Calculated properties

InAl3N2P2 (P3m1) was studied in HSEsol, where its density of states N(E) averaged over approximately EF ± 0.2 eV equals 0.070 states/eV per atom. Within r²SCAN+SOC, a (11-20)-oriented surface of Ti2SnN (P63/mmc) (7.8 Å film) is found to have a density of states N(E) averaged over approximately EF ± 0.2 eV of 0.553 states/eV per atom. Within AM05, a (100)-oriented surface of MgCo2B2 (I4/mmm) (6.9 Å film) is found to have a density of states N(E) averaged over approximately EF ± 0.2 eV of 0.403 states/eV per atom. Within DFT-PBEsol, a (110)-oriented surface of Zr5Rh4Cu (P4/mmm) (4.6 Å film) is found to have a density of states N(E) averaged over approximately EF ± 0.2 eV of 0.899 states/eV per atom. The (10-10) surface of β-Cr2N (P-31m) (16.3 Å film) was studied in optPBE-vdW, where its density of states N(E) averaged over approximately EF ± 0.2 eV equals 0.984 states/eV per atom. Within hybrid DFT (HSE06), a (100) film of Zn2In3 (about 11 Å thick, with Mg for the outermost In) is found to have a density of states N(E) averaged over approximately EF ± 0.2 eV of 0.388 states/eV per atom. Within DFT-PBEsol, a (110)-oriented surface of NbWMo3 (I4mm) (8.9 Å film) is found to have a density of states N(E) averaged over approximately EF ± 0.2 eV of 0.789 states/eV per atom. Within DFT-PBEsol, the (100) surface of NbPt2 (Immm) (4.2 Å film) is found to have a density of states N(E) averaged over approximately EF ± 0.2 eV of 1.182 states/eV per atom. A (100)-oriented surface of BaInP (Pnma) (7.6 Å film) was studied in SG4 (remark: doubtful), where its density of states N(E) averaged over approximately EF ± 0.2 eV equals 0.345 states/eV per atom. A (010)-oriented surface of Mg4La2PtAg (Amm2) (4.4 Å film) was studied in r²SCAN+SOC, where its density of states N(E) averaged over approximately EF ± 0.2 eV equals 0.721 states/eV per atom. Within hybrid DFT (HSE06), the (111) surface of Zr6In2N (Fm-3m) (5.1 Å film) (remark: doubtful) is found to have a density of states N(E) averaged over approximately EF ± 0.2 eV of 0.927 states/eV per atom. Within WC, the (110) surface of ZrTiPdIn (P4mm) (12.8 Å film) is found to have a density of states N(E) averaged over approximately EF ± 0.2 eV of 1.025 states/eV per atom. Within DFT (LDA), a (100)-oriented surface of Nb2Au (P4/nmm) (5.0 Å film) is found to have a density of states N(E) averaged over approximately EF ± 0.2 eV of 0.755 states/eV per atom. Within DFT-PBEsol, a (10-10) film of FePt2 (about 13 Å thick, with Ru for the outermost Fe) is found to have a density of states N(E) averaged over approximately EF ± 0.2 eV of 1.047 states/eV per atom, a spin polarization near the Fermi level of -2.47 % and a maximum local spin moment of 3.078 μB. Within HSE12s, a (100) thin film of Co3Si (about 8 Å thick) is found to have a density of states N(E) averaged over approximately EF ± 0.2 eV of 0.217 states/eV per atom, a spin polarization near the Fermi level of 35.55 % and a maximum local spin moment of 2.215 μB. Within hybrid DFT (HSE06), a (11-20)-oriented surface of Hf4InGaN2 (P-6m2) (6.4 Å film) is found to have a density of states N(E) averaged over approximately EF ± 0.2 eV of 0.351 states/eV per atom.